Formula; Space group; Case; Theory; Result
MgCdZn2S4; I-42m; -; DFT-r2SCAN; electron effective mass m* 0.21 mₑ
tetragonal Cd1 Cu2 S4 Ti1; #121; -; DFT-HSE06; calculated minimum direct band gap 1.959 eV
rhombohedral In1 Sc1 Te2; #166; -; HSE03; calculated energy gap 0.00 eV
TaCo2B2; I4/mmm; -1.5% biaxial strain in the (110) plane; DFT-PBEsol; "near-Fermi-level density of states (DOS, window half-width ≈ 0.2 eV) 0.561 states/eV per atom; strain energy 9.642 meV atom⁻¹; average in-plane normal stress (+ tensile, − compressive) -11.35 GPa"